{"formula": "sapphire (Al2O3)", "case": "Mg atom occupying an Al lattice site adjacent to an O vacancy defect (MgAl–VO), charge 0, spin 1/2, about C1 symmetry, nucleus: Al with 5 O at 1.84 to 1.96 Å, with the most spin", "xc": "r²SCAN on HSE06 geometries", "aluminum-27 nuclear quadrupole coupling eQV_zz/h [MHz]": 5.22, "local spin population from Voronoi analysis [electrons]": 0.252}
{"formula": "w-AlN", "case": "N vacancy defect adjacent to H in an interstitial position (Vac_N–H_i), charge +1, spin 1/2, about C1 symmetry, nucleus: Al with 3 N at 1.85 to 1.89 Å, with the most spin", "xc": "r²SCAN on HSE06 geometries", "remark": "this charge is never the stable one", "aluminum-27 nuclear quadrupole coupling eQV_zz/h [MHz]": 14.1, "local spin population from Voronoi analysis [electrons]": 0.240}
{"formula": "α-quartz SiO2", "sg": "P3_221, #154", "case": "Al atom occupying a Si lattice site adjacent to a F atom occupying an O lattice site (AlSi–FO), charge +1, spin 1/2, about C1 symmetry, nucleus: Al with 3 O at 1.65 to 1.72 Å and 1 F at 1.81 Å, part of the defect, 1.72 Å from the atom with the most spin", "xc": "DD-PBE0 on HSE06 geometries", "remark": "HSE06, which gave the structure, may spread the hole too far", "aluminum-27 nuclear quadrupole coupling eQV_zz/h [MHz]": -19.6, "local spin population from Voronoi analysis [electrons]": -0.019}